DFT results

[ωB97X-D3(BJ)] the gas-phase oxidative addition Ru(Me-amd)2(CO) + Si2H6 → Ru(Me-amd)2(SiH3)2(CO), Me-amd: N,N'-dimethylacetamidinate: Hirshfeld stockholder charge of the first reactant's ruthenium atom = 0.47 e, length of the reacting Si–Si bond in the second reactant = 2.33 Å, MBO(Si–Si) for the reacting bond in the second reactant = 0.95, net atomic charge of the reacting Si in reactant 2 by Hirshfeld partitioning = 0.2 e